DFT results

r²SCAN+rVV10 run on vacuum-separated HfO2 (001) slab containing 6 cation planes and constructed from the tetragonal structure (space group P42/nmc), indices based on a 3.6 × 3.6 × 5.2 Å unit cell, -1.5% in-plane biaxial strain, no adsorbates (remark: this method missed its lab check) finished: surface relaxation of the metal-layer spacing d_1,2 compared with the bulk crystal (first layer outermost, mean of both surfaces) = 1.9 %, surface relaxation of the metal-layer spacing d_2,3 compared with the bulk crystal (first layer outermost, mean of both surfaces) = 1.0 %, surface relaxation of the metal-layer spacing d_3,4 compared with the bulk crystal (first layer outermost, mean of both surfaces) = 0.7 %
r²SCAN+rVV10 run on freestanding Hf0.5Zr0.5O2 membrane with (-111) faces and 5 cation layers, derived from the monoclinic P21/c polymorph, alternating Hf and Zr planes, 2 O replaced by NH per 44 Å² cell on each surface (remark: not checked against measurements) finished: surface relaxation of the metal-layer spacing d_1,2 compared with the bulk crystal (first layer outermost, mean of both surfaces) = -0.9 %, surface relaxation of the metal-layer spacing d_2,3 compared with the bulk crystal (first layer outermost, mean of both surfaces) = 0.5 %